DFT results

Formula & Space group & Functional & Result \\
\hline
Ac$_{2}$CoMnO$_{6}$ & Fm$\bar{3}$m, no. 225 & r2SCAN+U & μ_Co 2.50 μB; μ_Mn 2.78 μB \\
K$_{5}$CrO$_{4}$F$_{2}$ & Amm2, no. 38 & r2SCAN+U & μ_Cr 0.78 μB \\
Ce2Ir3Be & R-3m & r2SCAN meta-GGA & μ_Ce 0.37 μB; μ_Ir -0.03 μB \\
Na3UPu2S6 & C2/m & r2SCAN meta-GGA & μ_U 2.45 μB; μ_Pu 4.82 μB \\
Fr$_{2}$KPuBr$_{6}$ & Fm$\bar{3}$m, no. 225 & r2SCAN+U & μ_Pu 4.79 μB \\
ordered Hf$_{0.8}$Zr$_{0.2}$Co & P4/mmm, no. 123 & r2SCAN meta-GGA & μ_Zr -0.19 μB \\
Ni$_{6}$Pt$_{2}$Ge & C2/m, no. 12 & r2SCAN meta-GGA & μ_Pt 0.26 μB \\
Fr$_{2}$CrAs$_{2}$ & Ibam, no. 72 & r2SCAN+rVV10 & μ_Cr 2.66 μB; μ_As -0.23 μB \\